DFT results

crystal	system	theory	remark	result
clean (0001) surface of ruthenium	C atom (bonded to H, O and 2 C; one of 4 alike) of intact adsorbed Ti(OiPr)4, coverage = 0.63/nm2	r2SCAN on r2SCAN+rVV10 geometries	-	Bader charge of C (ground state) 0.50 e; Bader charge of C (with the core hole, counting its charge) -0.57 e; adsorbate's gain of Bader electrons with the core hole (which overstates the charge transfer) 0.56
α-cristobalite SiO2(101) with a surface OCH3 density of 4.9 nm⁻²	C atom (in C2H6In; bonded to 3 H and In; one of 2 alike) of reacted InMe3 (split into C2H6In (on O) and C2H6 (with CH3 from the slab, with no bond to the surface)), coverage = 0.61/nm2	r2SCAN on r2SCAN+rVV10 geometries	other products may be lower	Bader charge of C (ground state) -0.40 e; Bader charge of C (with the core hole, counting its charge) -1.23 e; adsorbate's gain of Bader electrons with the core hole (which overstates the charge transfer) 0.20; range of the initial-state C 1s shifts over the like atoms (highest less lowest) 0.26 eV
clean (111) surface of palladium	C atom (in C2H5Al; bonded to 3 H and C) of reacted AlEt3 (split into C2H5Al (on Pd) and 2 × C2H5 (on Pd)), coverage = 0.95/nm2	r2SCAN on r2SCAN+rVV10 geometries	other products may be lower	Bader charge of C (ground state) -0.01 e
bare β-Ga2O3(010)	C atom (in C2H5Zn; bonded to 2 H, C and Zn) of reacted ZnEt2 (split into C2H5Zn (on Ga and O) and C2H5 (on Ga)), coverage 0.73 per nm²	r2SCAN on r2SCAN+rVV10 geometries	the surface is metastable, as it has a lower form; other products may be lower	Bader charge of C (ground state) -0.44 e; Bader charge of C (with the core hole, counting its charge) -1.21 e; adsorbate's gain of Bader electrons with the core hole (which overstates the charge transfer) 0.32
clean (100) surface of TiN	C atom (in C5H5; bonded to H and 2 C, and to Ti of the surface; one of 2 alike) of reacted NiCp2 (split into C5H5Ni (on N) and C5H5 (on Ti)), coverage = 0.86/nm2	r2SCAN on r2SCAN+rVV10 geometries	other products may be lower	Bader charge of C (ground state) -0.22 e; Bader charge of C (with the core hole, counting its charge) -1.29 e; adsorbate's gain of Bader electrons with the core hole (which overstates the charge transfer) 0.52
bare monoclinic HfO2(-111)	C atom (bonded to H and 2 C; one of 4 alike) of intact adsorbed MgCp2, coverage 0.76 per nm²	r2SCAN on r2SCAN+rVV10 geometries	partly dissociated, with a bond stretched by over 18%	Bader charge of C (ground state) -0.19 e; Bader charge of C (with the core hole, counting its charge) -1.27 e; adsorbate's gain of Bader electrons with the core hole (which overstates the charge transfer) 0.20; range of the initial-state C 1s shifts over the like atoms (highest less lowest) 0.11 eV
bare θ-TaN(0001), ending in Ta	C atom (in CH3O; bonded to 3 H and O) of reacted MeOH (split into CH3O (on Ta) and H (on Ta)), coverage = 1.12/nm2	r2SCAN on r2SCAN+rVV10 geometries	the surface is metastable, as it has a lower form; other products may be lower	Bader charge of C (ground state) 0.40 e; Bader charge of C (with the core hole, counting its charge) -0.66 e; adsorbate's gain of Bader electrons with the core hole (which overstates the charge transfer) 0.43
bare wurtzite ZnO(10-10) surface	C atom (in C5HF6O2; bonded to 3 F and C; one of 2 alike) of reacted hexafluoroacetylacetone (enol) (split into C5HF6O2 (on Zn) and H (on O)), coverage = 0.75/nm2	r2SCAN on r2SCAN+rVV10 geometries	other products may be lower	Bader charge of C (ground state) 1.85 e; Bader charge of C (with the core hole, counting its charge) 0.91 e; adsorbate's gain of Bader electrons with the core hole (which overstates the charge transfer) 0.14; range of the initial-state C 1s shifts over the like atoms (highest less lowest) 0.15 eV
clean (100) surface of copper	C atom (bonded to H, 2 C and Hf; one of 5 alike) of intact adsorbed HfCp(NMe2)3, coverage = 0.99/nm2	r2SCAN on r2SCAN+rVV10 geometries	the hole is probably overscreened in this small cell; a charge-transfer final state, so the main line may lie higher	Bader charge of C (with the core hole, counting its charge) -1.30 e; adsorbate's gain of Bader electrons with the core hole (which overstates the charge transfer) 0.82
AlN(10-10) with one NH2 on each surface Al atom and one H on each surface N atom	C atom (bonded to 3 H and Al; C-Al 1.95 Å) of intact adsorbed AlMe2Cl, coverage = 1.08/nm2	r2SCAN on r2SCAN+rVV10 geometries	-	Bader charge of C (ground state) -0.71 e; Bader charge of C (with the core hole, counting its charge) -1.36 e; adsorbate's gain of Bader electrons with the core hole (which overstates the charge transfer) 0.09
amorphous Si2N2O with 1.7 NH2, 3.4 OH and 3.4 NH per nm²	C atom (in C2HF3O2; bonded to 2 O and C, and to N of the surface) of reacted CF3COOH (inserted into a surface Si-N bond), coverage 0.85 per nm²	r2SCAN on r2SCAN+rVV10 geometries	one small patch, and a learned potential made the glass; the surface is metastable, as it has a lower form; other products may be lower	Bader charge of C (ground state) 1.56 e; Bader charge of C (with the core hole, counting its charge) 0.38 e; adsorbate's gain of Bader electrons with the core hole (which overstates the charge transfer) 0.76
clean (110) surface of tungsten	C atom (in C5H5; bonded to H and 2 C, and to 2 W of the surface) of the adsorbed product of the step CoCp2 → Co(C5H5)* + C5H5*, coverage = 0.88/nm2	r2SCAN on r2SCAN+rVV10 geometries	the product may have lower forms	Bader charge of C (ground state) -0.33 e; Bader charge of C (with the core hole, counting its charge) -1.21 e; adsorbate's gain of Bader electrons with the core hole (which overstates the charge transfer) 0.86
hydroxylated anatase TiO2(001) surface (4.7 terminal OH/nm²)	C atom (in C2H8N, which has no bond to the surface; bonded to 3 H and N; one of 2 alike) of reacted HNMe2 (turned into C2H8N (with H from the slab, with no bond to the surface)), coverage = 0.78/nm2	r2SCAN on r2SCAN+rVV10 geometries	the real surface's full reconstruction is left out; other products may be lower	Bader charge of C (ground state) 0.42 e; Bader charge of C (with the core hole, counting its charge) -0.74 e; adsorbate's gain of Bader electrons with the core hole (which overstates the charge transfer) 0.09; range of the initial-state C 1s shifts over the like atoms (highest less lowest) 0.05 eV
clean (10-10) surface of GaN	C atom (bonded to 3 F and C; one of 2 alike) of intact adsorbed hexafluoroacetylacetone (enol), coverage = 1.01/nm2	r2SCAN on r2SCAN+rVV10 geometries	at best metastable, as a reacted form is lower	Bader charge of C (ground state) 1.89 e; range of the initial-state C 1s shifts over the like atoms (highest less lowest) 0.12 eV
hydroxylated α-Al2O3(0001) (15.3 bridging OH/nm²)	C atom (in a molecule with no bond to the surface; bonded to 3 H and Si; one of 3 alike) of intact adsorbed SiMe3(OEt), coverage = 0.73/nm2	r2SCAN on r2SCAN+rVV10 geometries	-	Bader charge of C (ground state) -0.75 e; Bader charge of C (with the core hole, counting its charge) -1.41 e; adsorbate's gain of Bader electrons with the core hole (which overstates the charge transfer) 0.06; range of the initial-state C 1s shifts over the like atoms (highest less lowest) 0.32 eV
clean (100) surface of MgO	C atom (bonded to 3 H and N; one of 4 alike) of intact adsorbed Hf(NEtMe)4, coverage = 0.71/nm2	r2SCAN on r2SCAN+rVV10 geometries	-	Bader charge of C (ground state) 0.33 e; Bader charge of C (with the core hole, counting its charge) -0.79 e; adsorbate's gain of Bader electrons with the core hole (which overstates the charge transfer) 0.13; range of the initial-state C 1s shifts over the like atoms (highest less lowest) 0.61 eV
hydroxylated monoclinic ZrO2(-111), with 4.5 bridging OH per nm²	C atom (bonded to 3 H and N; one of 6 alike) of intact adsorbed HfCp(NMe2)3, coverage 0.75 per nm²	r2SCAN on r2SCAN+rVV10 geometries	partly dissociated, with a bond stretched by over 18%; at best metastable, as a reacted form is lower; a bond of the surface opens	Bader charge of C (ground state) 0.28 e; Bader charge of C (with the core hole, counting its charge) -0.82 e; adsorbate's gain of Bader electrons with the core hole (which overstates the charge transfer) 0.14; range of the initial-state C 1s shifts over the like atoms (highest less lowest) 0.49 eV
bare 4H-SiC(11-20)	C atom (in C4H12NSi; bonded to 3 H and N; one of 2 alike) of reacted SiMe3(NMe2) (split into C4H12NSi (on C and Si) and CH3 (on Si)), coverage = 0.93/nm2	r2SCAN on r2SCAN+rVV10 geometries	other products may be lower	Bader charge of C (ground state) 0.19 e; Bader charge of C (with the core hole, counting its charge) -0.82 e; adsorbate's gain of Bader electrons with the core hole (which overstates the charge transfer) 0.21; range of the initial-state C 1s shifts over the like atoms (highest less lowest) 0.12 eV
clean (111) surface of platinum	C atom (in C5MoO5; bonded to O and Mo) of reacted Mo(CO)6 (split into C5MoO5 (on Pt) and CO (on Pt)), coverage = 0.94/nm2	r2SCAN on r2SCAN+rVV10 geometries	other products may be lower	Bader charge of C (ground state) 1.01 e
adsorbate-free β-Si3N4(0001)	C atom (bonded to H and 2 C; C-C 1.36 to 1.45 Å; 3.1 Å above the adsorbate-free surface's top heavy atom) of adsorbed MgCp2 (with a ligand detached from its metal), coverage = 0.67/nm2	r2SCAN on r2SCAN+rVV10 geometries	the surface is metastable, as it has a lower form; partly dissociated, with a bond stretched by over 18%; at best metastable, as a reacted form is lower	Bader charge of C (ground state) -0.21 e